First-principles data

compound & space group & system & method & remark & result \\
\hline
beta-Ga$_{2}$O$_{3}$ & No. 12 & $\mathrm{V_{O}}$-$\mathrm{C_{O}}$ complex, charge +1, spin 1/2, on the O site with 3 Ga at a mean 1.91 Å and the O site with 4 Ga at a mean 2.01 Å, about Cs symmetry, nucleus: Ga with 3 O at 1.87 to 1.89 Å and 1 C at 1.94 Å, 1.94 Å from the atom with the most spin & HSE06 & this charge is never the stable one & quadrupole coupling eQVzz/h of ⁶⁹Ga -40.6 MHz; field-gradient asymmetry η 0.36; net spin on the atom (in its Voronoi cell) 0.018 electrons; net s spin on the atom (in its PAW sphere) -0.006 electrons; net p spin on the atom (in its PAW sphere) 0.002 electrons; net d spin on the atom (in its PAW sphere) 0.013 electrons \\
GaN & - & $\mathrm{V_{Ga}}$-$\mathrm{B_{Ga}}$ complex, charge -2, spin 1/2, about C1 symmetry, nucleus: Ga with 4 N at 1.93 to 1.99 Å, 4.36 Å from the atom with the most spin & DD-PBE0 on HSE06 geometries & - & quadrupole coupling eQVzz/h of ⁶⁹Ga 7.72 MHz; net spin on the atom (in its Voronoi cell) 0.012 electrons \\
InGaZnO4 & P2/m & vacancy of Ga next to interstitial H, Ga and Zn ordered in rows, charge -1, spin 1/2, about C1 symmetry, nucleus: Ga with 5 O at 1.86 to 2.18 Å, 1.89 Å from the atom with the most spin & r2SCAN on HSE06 geometries & this charge is never the stable one & quadrupole coupling eQVzz/h of ⁶⁹Ga -10.3 MHz; net spin on the atom (in its Voronoi cell) -0.010 electrons \\